Computed values

Formula, Space group, Case, Functional, Remark, Result, observed
V3NbC4, "Cmmm, no. 65", on the lattice of Ta3NbC4, GGA-PBE, -, DOS within ~0.2 eV of E_F 0.656 states/eV per atom, -
Ba3ZrSn2O9, P4/mmm, -0.5% uniaxial strain along [001], GGA-PBEsol, -, mean transverse normal strain 0.114 %, -
HgP2, "P2_1/c, no. 14", -, PBE+D3, doubtful: the gap is so narrow that the bands may be inverted, electron effective mass 0.20 m0, -
BiSb, R3m, -, PET-OMat-S (machine-learned potential), -, ΔH_f 0.0 eV atom⁻¹, -
GeSi5N8, Pm, -0.75% biaxial strain in the (100) plane, LDA, -, lattice constant a 7.660 angstrom; unit-cell parameter b 2.902 angstrom; lattice parameter c 7.606 angstrom; ρ_calc 3.668 g/cm3; avg. NN distance r_NN 1.729 angstrom; shortest Ge–neighbor distance in the first coordination shell 1.783 angstrom, -
SnO2, P42/nmc, on the lattice of ZrO2, r²SCAN, -, calculated minimum vertical band gap 1.840 eV, "unstrained SnO2 (tetragonal, P42/mnm): band gap 3.6 eV"
Sn2Si3Ge5, "I-4m2, no. 119", -, GGA-PBEsol, -, cell volume per atom 24 Å³ per atom, -
AlB3N3P, "P3m1, no. 156", -, PBE+D3(BJ), -, ΔH_f -0.1 eV atom⁻¹, -